Computed values

DFT-r2SCAN run on Pd3Te2 (space group Cmcm) finished: wavelength (dip in reflectance) = 410 nm, reflectance (dip in reflectance) = 38 %
DFT-r2SCAN run on CaRu2Si2 (space group Fddd) finished: wavelength (dip in reflectance) = 580 nm, reflectance (dip in reflectance) = 40 %
DFT-r2SCAN run on cubic Ca₃Rh₄Sn₄ (space group I-43m, cubic) finished: wavelength (dip in reflectance) = 400 nm, reflectance (dip in reflectance) = 37 %
DFT-r2SCAN run on cubic VCrFeAl (space group F-43m, cubic) finished: wavelength (dip in reflectance) = 480 nm, reflectance (dip in reflectance) = 52 %
DFT-r2SCAN run on tetragonal Hf₂Pd₉Pt (space group P4/mmm, tetragonal) finished: wavelength (dip in reflectance) = 720 nm, reflectance (dip in reflectance) = 50 %
DFT-r2SCAN run on YAu2Al4Si (space group P4/nmm) finished: wavelength (dip in reflectance) = 670 nm, reflectance (dip in reflectance) = 50 %
DFT-r2SCAN run on L21 Fe₂TaGa finished: wavelength (dip in reflectance) = 480 nm, reflectance (dip in reflectance) = 42 %
DFT-r2SCAN run on rhombohedral YRhGe₂ (space group R-3m, rhombohedral) finished: wavelength (dip in reflectance) = 420 nm, reflectance (dip in reflectance) = 36 %
DFT-r2SCAN run on cubic NaEuTl₂ (space group Fm-3m, cubic) finished: wavelength (dip in reflectance) = 410 nm, reflectance (dip in reflectance) = 52 %
DFT-r2SCAN run on tetragonal CaZn₂Al₂ (space group P4/nmm, tetragonal) finished: wavelength (dip in reflectance) = 740 nm, reflectance (dip in reflectance) = 46 %
r2SCAN+rVV10 run on rhombohedral Li(O₂)₄ (space group R-3m, rhombohedral) finished: wavelength (dip in reflectance) = 660 nm, reflectance (dip in reflectance) = 3 %
r2SCAN+rVV10 run on trigonal Pt₂GaSe₃ (space group P-3m1, trigonal) finished: wavelength (dip in reflectance) = 520 nm, reflectance (dip in reflectance) = 49 %
DFT-r2SCAN run on tetragonal Sr₂Cu₄GeSi₃ (space group P-4m2, tetragonal) finished: wavelength (dip in reflectance) = 450 nm, reflectance (dip in reflectance) = 28 %
DFT-r2SCAN run on hexagonal SrZnGe (space group P-6m2, hexagonal) finished: wavelength (dip in reflectance) = 450 nm, reflectance (dip in reflectance) = 29 %
DFT-r2SCAN run on Ca4Rh3H12 (space group Im-3m) finished: wavelength (dip in reflectance) = 480 nm, reflectance (dip in reflectance) = 1 %
DFT-r2SCAN run on tetragonal Ce₂Ni₂In (space group P4/mbm, tetragonal) finished: wavelength (dip in reflectance) = 490 nm, reflectance (dip in reflectance) = 51 %